Simulation summary

interstitial H near the interface of SiO2 on Si0.75Ge0.25(110) strained to Si, 0.6 Å into the Si0.75Ge0.25 from interface 2, bonded to 2 Si at charge +1, bonded to 1 Si at charge -1 by r2SCAN (remark: one site in one model; shallow levels aren't counted) -> stable charge with the Fermi level at the VBM of Si0.75Ge0.25 1 e, stable charge with the Fermi level at the CBM of Si0.75Ge0.25 -1 e